short-circuited HfN(111)/Zn0.67Mg0.33O(0001)/HfN(111) capacitor with a wurtzite film and Hf-terminated electrodes, monodomain film with 8 cation planes, chemically ordered with the minority cation in zigzag chains, lattice mismatch taken up by straining the rocksalt HfN / PBEsol on r²SCAN+rVV10 geometries (remark: not checked against measurements; an interface reacted; carriers spilled into the film in r2SCAN+rVV10, so barriers and fields reflect a pinned band edge, not the interface) / out-of-plane electric field in the film (negative if it opposes the polarization) -4.1 MV/cm
a shorted capacitor of polar (Pca21) Hf0.5Zr0.5O2 (111) between Ir(111) electrodes, 6 cation planes thick, ordered alloy, fcc Ir strained to fit the film, abrupt single-domain model, polarization counted from cubic fluorite, with 1/2 F added for each outermost cation at its top interface, polarized toward the top interface / TASK on r²SCAN+rVV10 geometries (remark: not checked against measurements) / out-of-plane electric field in the film (negative if it opposes the polarization) 2.1 MV/cm
shorted capacitor of tetragonal (P42/nmc) Hf0.5Zr0.5O2 (100) between O-ended RuO2(100) electrodes, 8 cation planes thick, ordered alloy, clamped to the polar phase's lattice, pseudocubic indices, fourfold axis in the plane along the polar phase's long axis, rutile RuO2 strained to fit the film, abrupt single-domain model / RPBE on r²SCAN+rVV10 geometries (remark: not checked against measurements; an electrode reconstructed) / out-of-plane electric field in the film (magnitude) 0.2 MV/cm
a shorted capacitor of wurtzite Al0.67Sc0.33N (0001) between Ti-ended TiN(111) electrodes, 8 cation planes thick, ordered alloy with zigzag chains of the rarer cation, rock-salt TiN strained to fit the film, abrupt single-domain model, with Al in place of all the outermost cations at its top interface, polarized toward the top interface / r²SCAN+rVV10 (remark: not checked against measurements; the electrode is strained by up to 5.6%) / out-of-plane electric field in the film (negative if it opposes the polarization) 6.4 MV/cm
ferroelectric Pca2_1 Hf0.5Zr0.5O2(001) film sandwiched between Mo(110) electrodes under short-circuit conditions, 8 cation planes thick, ordered alloy, bcc Mo strained to fit the film, abrupt single-domain model, polarization counted from cubic fluorite, with Ti in place of all the outermost cations at its top interface, polarized away from the top interface / r²SCAN+rVV10 (remark: not checked against measurements) / out-of-plane electric field in the film (negative if it opposes the polarization) 2.4 MV/cm
shorted MIM capacitor with Ru(0001) electrodes and a tetragonal (P42/nmc) HfO2(100) dielectric, 8 cation planes thick, clamped to the polar phase's lattice, pseudocubic indices, fourfold axis in the plane along the polar phase's long axis, hcp Ru strained to fit the film, abrupt single-domain model / PBEsol on r²SCAN+rVV10 geometries (remark: not checked against measurements; the electrode is strained by up to 6.4%; the film's middle turned polar) / out-of-plane electric field in the film (magnitude) 2.2 MV/cm
a shorted capacitor of wurtzite ZnO (0001) between N-ended VN(111) electrodes, 8 cation planes thick, rock-salt VN strained to fit the film, abrupt single-domain model / RPBE on r²SCAN+rVV10 geometries (remark: not checked against measurements; an electrode reconstructed; a band edge is near the Fermi level in r2SCAN+rVV10, so carriers may spill into the film) / out-of-plane electric field in the film (negative if it opposes the polarization) -3.9 MV/cm
short-circuited TaN(111)/HfO2(001)/TaN(111) capacitor with a polar Pca2_1 film and Ta-terminated electrodes, abrupt monodomain MFM stack, ferroelectric of 8 cation layers, rs-TaN strained to its lattice, P with respect to cubic fluorite / RPBE on r²SCAN+rVV10 geometries (remark: not checked against measurements; an electrode reconstructed) / out-of-plane electric field in the film (negative if it opposes the polarization) 4.6 MV/cm
FE PbTiO3 (tetragonal, P4mm, (001) orientation) between the Ru-terminated faces of two RuAl(001) electrodes shorted together, 16-cation-plane film, TiO2-terminated at the bottom and PbO-terminated at the top, RuAl (CsCl type) strained to the film in-plane lattice, sharp interfaces, single domain, polarization down, away from the top electrode / r²SCAN+rVV10 (remark: not checked against measurements; the electrode is strained by up to 8.0%; carriers spilled into the film in r2SCAN+rVV10, so barriers and fields reflect a pinned band edge, not the interface) / out-of-plane electric field in the film (negative if it opposes the polarization) -1.8 MV/cm
a shorted capacitor of polar (Pca21) HfO2 (001) between B-ended ZrB2(0001) electrodes, 8 cation planes thick, AlB2-type ZrB2 strained to fit the film, abrupt single-domain model, polarization counted from cubic fluorite / TASK on r²SCAN+rVV10 geometries (remark: not checked against measurements) / out-of-plane electric field in the film (negative if it opposes the polarization) 7.1 MV/cm
ferroelectric Pca2_1 HfO2(001) film sandwiched between W(110) electrodes under short-circuit conditions, 8 cation planes thick, bcc W strained to fit the film, abrupt single-domain model, polarization counted from cubic fluorite, with 1/2 H added for each outermost cation at its top interface, polarized toward the top interface / TASK on r²SCAN+rVV10 geometries (remark: not checked against measurements) / out-of-plane electric field in the film (negative if it opposes the polarization) 2.0 MV/cm
FE Hf0.5Zr0.5O2(111) (Pca2_1) between (111)-oriented platinum plates with no voltage across them, 6 cation planes thick, ordered alloy, fcc Pt strained to fit the film, abrupt single-domain model, polarization counted from cubic fluorite, with 1 O removed for each outermost cation at its top interface, polarized toward the top interface / LDA on r²SCAN+rVV10 geometries (remark: not checked against measurements; an electrode reconstructed; the film became polar in the plane at an interface) / out-of-plane electric field in the film (negative if it opposes the polarization) -5.9 MV/cm
ferroelectric Pca2_1 HfO2(001) film sandwiched between Ir(111) electrodes under short-circuit conditions, t_FE = 8 cation layers, Ir (fcc) strained to the FE, abrupt interfaces, single domain, P referenced to Fm-3m fluorite / TASK on r²SCAN+rVV10 geometries (remark: not checked against measurements; the electrode is strained by up to 6.4%) / out-of-plane electric field in the film (negative if it opposes the polarization) 1.9 MV/cm
W(110)/w-Al0.67Sc0.33N(0001)/W(110) capacitor in short circuit, 8 cation planes thick, ordered alloy with zigzag chains of the rarer cation, bcc W strained to fit the film, abrupt single-domain model, with 1 N added for each outermost cation at its top interface, polarized toward the top interface / RPBE on r²SCAN+rVV10 geometries (remark: not checked against measurements) / out-of-plane electric field in the film (negative if it opposes the polarization) 4.8 MV/cm
a shorted capacitor of wurtzite AlN (0001) between Pt(111) electrodes, 8 cation planes thick, fcc Pt strained to fit the film, abrupt single-domain model, with 1 N removed and 1 O added for each outermost cation at its top interface, polarized away from the top interface / r²SCAN+rVV10 (remark: not checked against measurements; an electrode reconstructed) / out-of-plane electric field in the film (negative if it opposes the polarization) 4.0 MV/cm
a shorted capacitor of monoclinic (P21/c) HfO2 (001) between Rh(110) electrodes, 8 cation planes thick, clamped to the polar phase's lattice, twofold axis a along the polar phase's long axis, fcc Rh strained to fit the film, abrupt single-domain model / TASK on r²SCAN+rVV10 geometries (remark: not checked against measurements) / out-of-plane electric field in the film (magnitude) 0.0 MV/cm
ferroelectric Pca2_1 Hf0.5Zr0.5O2(001) film sandwiched between W(110) electrodes under short-circuit conditions, 8 cation planes thick, ordered alloy, bcc W strained to fit the film, abrupt single-domain model, polarization counted from cubic fluorite, with 1/2 O removed and 1/2 F added for each outermost cation at its top interface, polarized away from the top interface / PBEsol on r²SCAN+rVV10 geometries (remark: not checked against measurements) / out-of-plane electric field in the film (negative if it opposes the polarization) 3.7 MV/cm
Mo(110)/w-Al0.67Sc0.33N(0001)/Mo(110) capacitor in short circuit, 8 cation planes thick, ordered alloy with zigzag chains of the rarer cation, bcc Mo strained to fit the film, abrupt single-domain model, with Ru in place of the metal of the electrode's first plane at its top interface, polarized toward the top interface / TASK on r²SCAN+rVV10 geometries (remark: not checked against measurements; an electrode reconstructed) / out-of-plane electric field in the film (negative if it opposes the polarization) 1.7 MV/cm
wurtzite-phase Al0.67Sc0.33N (0001) layer between two grounded Ru (0001) contacts, 8 cation planes thick, ordered alloy with zigzag chains of the rarer cation, hcp Ru strained to fit the film, abrupt single-domain model, with 1/3 N added for each outermost cation at its top interface, polarized away from the top interface / TASK on r²SCAN+rVV10 geometries (remark: not checked against measurements) / out-of-plane electric field in the film (negative if it opposes the polarization) -2.2 MV/cm
a shorted capacitor of wurtzite Ga0.67Sc0.33N (0001) between Ta(110) electrodes, 8 cation planes thick, ordered alloy with zigzag chains of the rarer cation, bcc Ta strained to fit the film, single domain / LDA on r²SCAN+rVV10 geometries (remark: not checked against measurements; the electrode is strained by up to 6.4%; an interface reacted; rough, as the potential in the film isn't linear) / out-of-plane electric field in the film (negative if it opposes the polarization) -0.7 MV/cm
a shorted capacitor of polar (Pca21) Hf0.5Zr0.5O2 (111) between Rh(111) electrodes, 6 cation planes thick, ordered alloy, fcc Rh strained to fit the film, abrupt single-domain model, polarization counted from cubic fluorite, with 1/2 O added and 1/2 H added for each outermost cation at its top interface, polarized away from the top interface / r²SCAN+rVV10 (remark: not checked against measurements) / out-of-plane electric field in the film (negative if it opposes the polarization) -0.4 MV/cm
Rh(111)/w-Al0.86B0.14N(0001)/Rh(111) capacitor in short circuit, t_FE = 8 cation layers, ordered alloy (minority-cation zigzag chains), Rh (fcc) strained to the FE, abrupt interfaces, single domain / LDA on r²SCAN+rVV10 geometries (remark: not checked against measurements) / out-of-plane electric field in the film (negative if it opposes the polarization) -4.8 MV/cm
FE Hf0.5Zr0.5O2(001) (Pca2_1) between (001)-oriented niobium plates with no voltage across them, sharp-interface monodomain model, 8 cation planes, ordered alloy supercell, Nb (bcc, Im-3m) strained to the film's in-plane cell, cubic fluorite reference for P / PBEsol on r²SCAN+rVV10 geometries (remark: not checked against measurements) / out-of-plane electric field in the film (negative if it opposes the polarization) -1.5 MV/cm
a shorted capacitor of tetragonal (P4mm) BaTiO3 (001) between VN(001) electrodes, 16 cation planes thick, ending in TiO2 below and BaO above, rock-salt VN strained to fit the film, abrupt single-domain model, polarized toward the top interface / r²SCAN+rVV10 (remark: not checked against measurements; carriers spilled into the film in r2SCAN+rVV10, so barriers and fields reflect a pinned band edge, not the interface) / out-of-plane electric field in the film (negative if it opposes the polarization) 0.3 MV/cm
polar Pca2_1 Hf0.5Zr0.5O2(001) slab between two RuAl(110) electrodes held at the same potential, 8 cation planes thick, ordered alloy, CsCl-type RuAl strained to fit the film, abrupt single-domain model, polarization counted from cubic fluorite, with 1 O added for each outermost cation at its top interface, polarized away from the top interface / TASK on r²SCAN+rVV10 geometries (remark: not checked against measurements; an electrode reconstructed) / out-of-plane electric field in the film (negative if it opposes the polarization) 0.1 MV/cm
short-circuited TiN(111)/ZrO2(001)/TiN(111) capacitor with a polar Pca2_1 film and Ti-terminated electrodes, 8 cation planes thick, rock-salt TiN strained to fit the film, abrupt single-domain model, polarization counted from cubic fluorite, with 1/2 O added for each outermost cation at its top interface, polarized toward the top interface / RPBE on r²SCAN+rVV10 geometries (remark: not checked against measurements) / out-of-plane electric field in the film (negative if it opposes the polarization) -2.8 MV/cm
short-circuited TiN(111)/Hf0.5Zr0.5O2(001)/TiN(111) capacitor with a polar Pca2_1 film and Ti-terminated electrodes, 8 cation planes thick, ordered alloy, rock-salt TiN strained to fit the film, abrupt single-domain model, polarization counted from cubic fluorite, with 1/2 O added and 1/2 H added for each outermost cation at its top interface, polarized away from the top interface / TASK on r²SCAN+rVV10 geometries (remark: not checked against measurements; the film became distorted at an interface) / out-of-plane electric field in the film (negative if it opposes the polarization) -3.0 MV/cm
ferroelectric Pca2_1 Hf0.5Zr0.5O2(111) film sandwiched between Ru(0001) electrodes under short-circuit conditions, 6 cation layers thick, ordered cation sublattice, hcp Ru matched to the film's in-plane cell, single-domain model with abrupt interfaces, polarization taken relative to cubic fluorite, W-substituted first electrode plane at the top interface, polarization pointing away from that interface / r²SCAN+rVV10 (remark: not checked against measurements) / out-of-plane electric field in the film (negative if it opposes the polarization) 3.3 MV/cm
Pt(111)/w-Al0.67Sc0.33N(0001)/Pt(111) capacitor in short circuit, 8 cation planes thick, ordered alloy with zigzag chains of the rarer cation, fcc Pt strained to fit the film, single domain, with 1/3 F added for each outermost cation at its top interface, polarized away from the top interface / TASK on r²SCAN+rVV10 geometries (remark: not checked against measurements; an interface reacted) / out-of-plane electric field in the film (negative if it opposes the polarization) 0.7 MV/cm
FE KNbO3 (tetragonal, P4mm, (001) orientation) between the Ni-terminated faces of two NiAl(001) electrodes shorted together, 16 cation planes thick, ending in NbO2 below and KO above, CsCl-type NiAl strained to fit the film, abrupt single-domain model, polarized toward the top interface, reached by spontaneous reversal from the opposite polarity / r²SCAN+rVV10 (remark: not checked against measurements; sensitive to the k-mesh; carriers spilled into the film in r2SCAN+rVV10, so barriers and fields reflect a pinned band edge, not the interface) / out-of-plane electric field in the film (negative if it opposes the polarization) -0.5 MV/cm
short-circuited MoSi2(110)/wurtzite ZnO(0001)/MoSi2(110) capacitor, film of 8 cation planes, tetragonal MoSi2 strained to lattice-match the film, no interface intermixing, single ferroelectric domain / RPBE on r²SCAN+rVV10 geometries (remark: not checked against measurements; the electrode is strained by up to 5.6%; carriers spilled into the film in r2SCAN+rVV10, so barriers and fields reflect a pinned band edge, not the interface) / out-of-plane electric field in the film (negative if it opposes the polarization) 4.3 MV/cm
ferroelectric Pca2_1 ZrO2(001) film sandwiched between W(110) electrodes under short-circuit conditions, 8 cation planes thick, bcc W strained to fit the film, abrupt single-domain model, polarization counted from cubic fluorite, with 1 O removed for each outermost cation at its top interface, polarized toward the top interface / PBEsol on r²SCAN+rVV10 geometries (remark: not checked against measurements) / out-of-plane electric field in the film (negative if it opposes the polarization) -4.4 MV/cm